Task: estimate the TASK result for Si on Hf's site near the interface of HfO2 on Si(001) (6.2 Å into amorphous HfO2 from interface 2, the lower (001) face of Si against HfO2, site bonded to 6 O) (remark: one site in one model; shallow levels aren't counted; includes a wider rearrangement of the stack).
Answer: charge state stable for all Fermi levels in the Si band gap 0.00 e

Task: estimate the HSE06 result for interstitial O near the interfaces of HfO2 over SiO2 on Si(001) (2.0 Å into the amorphous SiO2 from interface 2, the first interface of SiO2 with HfO2, bonded to 2 Hf + 1 Si at charge -2) (remark: one site in one model; shallow levels aren't counted; the defect moves or rebonds away from this site).
Answer: charge state stable for all Fermi levels in the Si band gap -2 e

Q: What does r²SCAN give for a Si dangling bond with three O back-bonds plus an added F atom near the interface between SiO2 and Si(001), model 2 (2.6 angstroms inside the SiO2 (amorphous) from interface 1) (remark: one site in one model; shallow levels aren't counted; a lower structure may be missing)?
A: The charge state stable for all Fermi levels in the Si band gap is 0.00 e.

Task: estimate the r²SCAN result for a Si dangling bond (backed by three Si, a centre of the Pb family) with added O near the interface of Si4O5N2/Si(001) (0.9 Å from interface 1 on the Si side) (remark: one site in one model; shallow levels aren't counted; a lower structure may be missing; the passivant also bonds to other atoms; its rebonding leaves an atom further out short of a bond).
Answer: charge state stable for all Fermi levels in the Si band gap 0.00 e

Task: estimate the TASK result for interstitial O near the interface of Hf0.5Zr0.5O2/SiO2 on Si(001) (0.1 Å into the amorphous Hf0.5Zr0.5O2 from interface 2, the first interface of SiO2 with Hf0.5Zr0.5O2, bonded to 1 Si + 2 Zr at charge 0, bonded to 1 Si + 2 Zr at charge -2) (remark: one site in one model; shallow levels aren't counted; the defect moves or rebonds away from this site; its depth differs with its charge).
Answer: charge state stable for all Fermi levels in the Si band gap -2 e